Simulation summary

Task: estimate the r2SCAN+rVV10 result for Na-Sc co-doped wurtzite ZnO with 4.17% Na and 4.17% Sc on the cation sites (stress-free, one Zn44Na2Sc2O48 SQS, homogeneous ferroelectric reversal along the path through the layered-hexagonal nonpolar reference).
Answer: average anion displacement relative to the cations 1.228 Å and effective charge of an anion over its travel -2.00 e

Task: estimate the r2SCAN+rVV10 result for Ce-doped polar orthorhombic HfO2 (Pca2₁) with Ce on 6.25% of cation sites (ε = -1% (biaxial), (111) film, Hf30Ce2O64 SQS supercell, uniform P reversal along the tetragonal-mediated path).
Answer: average anion displacement relative to the cations 0.574 Å and effective charge of an anion over its travel -1.94 e

Task: estimate the r2SCAN+rVV10 result for polar orthorhombic (Pca21) Hf0.5Zr0.5O2 with Gd on 3.12% of the cation sites and Ta on 3.12% of the cation sites (stress-free, one Hf15Zr15GdTaO64 SQS, homogeneous ferroelectric reversal, oxygen shifting across the cation planes via the Pbcm phase).
Answer: average anion displacement relative to the cations 0.693 Å and effective charge of an anion over its travel -2.03 e

Task: estimate the r2SCAN+rVV10 result for HfO2:Sr (Pca2₁, 3.12% cation-site substitution, 1.56% of O sites vacant for charge balance) (-2% biaxially strained (111) film, disorder represented by a single Hf31SrO63 SQS, concerted polarization flip, polar and spacer layers exchanging roles).
Answer: average anion displacement relative to the cations 0.558 Å and effective charge of an anion over its travel -1.95 e

Task: estimate the r2SCAN+rVV10 result for Pca2₁ HfO2 with 12.5% Al on cation sites and compensating vacancies on 3.12% of O sites, dopants filling adjacent cation planes perpendicular to the b axis in turn (uniform P → −P switching, polar ↔ spacer layer conversion, unstressed Hf28Al4O62 cell) (remark: includes an atom's hop to another site).
Answer: average anion displacement relative to the cations 0.558 Å and effective charge of an anion over its travel -1.97 e

Task: estimate the r2SCAN+rVV10 result for polar orthorhombic (Pca21) ZrO2 with In on 6.25% of the cation sites and Nb on 6.25% of the cation sites (zero stress, single Zr28In2Nb2O64 SQS cell, homogeneous polarization switching with polar and spacer layers interchanged).
Answer: average anion displacement relative to the cations 0.573 Å and effective charge of an anion over its travel -1.98 e

Task: estimate the r2SCAN+rVV10 result for La-doped wurtzite GaN with La on 16.7% of cation sites (-2% biaxially strained (0001) film, disorder represented by a single Ga40La8N48 SQS, concerted polarization flip through the flat-layered hexagonal structure).
Answer: average anion displacement relative to the cations 1.368 Å and effective charge of an anion over its travel -2.91 e

Q: What does r2SCAN+rVV10 give for o-Hf0.5Zr0.5O2 (Pca2₁, polar) (ε = 0% (biaxial), (001) film, Hf16Zr16O64 SQS supercell, uniform P reversal, oxygen moving across the cation planes via a Pbcm structure)?
A: The average anion displacement relative to the cations is 0.691 Å and the effective charge of an anion over its travel is -2.03 e.